compound & space group & case & functional & remark & ionisation energy [eV] & observed \\
\hline
ZnSeF & C2, monoclinic & (100) surface plane, 6.8 Å thick film & r2SCAN+D3(BJ)-ATM & - & 6.64 & - \\
gallium telluride (GaTe) & R-3m, rhombohedral & two-dimensional crystal, 2-layer-thick film & HISS & doubtful: this k-mesh is coarse for a metal & 5.55 & GaTe (C2/m): ionisation energy = 4.95 eV \\
Rb2MgCl2Br2 & I4/mmm, tetragonal & (100) surface plane, 7.5 Å thick film & HSE & - & 6.40 & - \\
thallium cadmium iodide (Tl3Cd2I7) & Pbam, orthorhombic & (010) surface plane, 22.1 Å thick film & TASK & - & 6.02 & - \\
Mg2SeI2 & R-3m, rhombohedral & two-dimensional crystal, 2-layer-thick film & r2SCAN+rVV10 & - & 6.44 & - \\
zirconium titanium iodide (ZrTiI4) & Cm, monoclinic & two-dimensional crystal, 3-layer-thick film & rVV10 & doubtful & 4.14 & - \\
yttrium chromium manganese oxide (Y2CrMnO6) & P21/c, monoclinic & (010) surface plane, 8.5 Å thick film & HSE & not the ground state & 5.86 & - \\
calcium magnesium selenide (CaMg5Se6) & C2/m, monoclinic & (010) surface plane, 5.9 Å thick film & HISS+SOC & - & 5.28 & - \\
indium gallium selenide (InGaSe2) & P3m1, trigonal & two-dimensional crystal, 1L & r2SCAN+D3(BJ) & doubtful & 6.05 & - \\
strontium magnesium zinc fluoride (SrMgZn2F8) & Cmmm, orthorhombic & (010) surface plane, 10.6 Å thick film & r²SCAN & - & 7.65 & - \\
strontium lutetium niobium oxide (Sr2LuNbO6) & P21/c, monoclinic & (010) surface plane, 11.6 Å thick film & GGA-PBEsol & - & 5.64 & - \\
PbF3 & - & (001) film, about 9 Å thick, with Cl for the outermost F & GGA-PBEsol & - & 7.80 & - \\